[RPBE] α-Ti, (10-11) face: H adsorption energy (RPBE) = -1.03 eV, DFT-RPBE OH adsorption energy = -2.28 eV, RPBE adsorption energy of H relative to that of OH = 1.26 eV
[RPBE] Er₂CuAl (P4/mmm), (110) face: H adsorption energy (RPBE) = -0.67 eV
[RPBE] ordered AgGa₀.₅Al₀.₅Te₂ (I-4), (110) face (remark: relaxed again to a volume 9% larger than its try's): H adsorption energy (RPBE) = 0.30 eV
[RPBE] Ac2HgCd (Fm-3m), (110) surface: H adsorption energy (RPBE) = -0.329 eV, DFT-RPBE CO adsorption energy = -0.77 eV, RPBE adsorption energy of H relative to that of CO = 0.44 eV
[RPBE] Ir₃S₈ (R-3), (10-11) face, slab: large: H adsorption energy (RPBE) = -0.06 eV, O adsorption energy (RPBE) = 1.28 eV, hydrogen adsorption energy minus oxygen adsorption energy calculated with the RPBE functional = -1.33 eV
[RPBE] Mn₂Zn₅Ga (Pbam), (201) face: H adsorption energy (RPBE) = 0.02 eV, DFT-RPBE OH adsorption energy = -0.13 eV, RPBE adsorption energy of H relative to that of OH = 0.15 eV
[RPBE] SrPd₅Sn₃ (Cmcm), (010) face: H adsorption energy (RPBE) = 0.20 eV
[RPBE] SrMg₄In₈ (I4/mmm), (100) face (remark: relaxed again to a volume 8% larger than its try's): H adsorption energy (RPBE) = 0.04 eV
[RPBE] Dy3Rh2In3 (P-62m), (10-10) surface: H adsorption energy (RPBE) = -0.40 eV, S adsorption energy (RPBE) = -2.15 eV, hydrogen adsorption energy minus sulfur adsorption energy calculated with the RPBE functional = 1.75 eV
[RPBE] WNiP₈ (P-31c), (0001) face: H adsorption energy (RPBE) = -0.34 eV
[RPBE] Pd17Se15 (Pm-3m), (110) surface: H adsorption energy (RPBE) = -0.30 eV, S adsorption energy (RPBE) = -0.22 eV, hydrogen adsorption energy minus sulfur adsorption energy calculated with the RPBE functional = -0.08 eV
[RPBE] Ni₄PdPt₃ (P4/mmm), (104) face: H adsorption energy (RPBE) = -0.37 eV, S adsorption energy (RPBE) = -1.507 eV, hydrogen adsorption energy minus sulfur adsorption energy calculated with the RPBE functional = 1.14 eV
[RPBE] HfMoZn₄ (F-43m), (111) face: H adsorption energy (RPBE) = -0.79 eV, S adsorption energy (RPBE) = -2.91 eV, hydrogen adsorption energy minus sulfur adsorption energy calculated with the RPBE functional = 2.12 eV
[RPBE] fcc Zr, (100) face: H adsorption energy (RPBE) = -0.66 eV, DFT-RPBE OH adsorption energy = -1.654 eV, RPBE adsorption energy of H relative to that of OH = 1.00 eV
[RPBE] CsCl-type LaIn (Pm-3m), (110) surface: H adsorption energy (RPBE) = -0.40 eV
[RPBE] Y₃CuSiSe₇ (P6₃), (10-10) face: H adsorption energy (RPBE) = 1.17 eV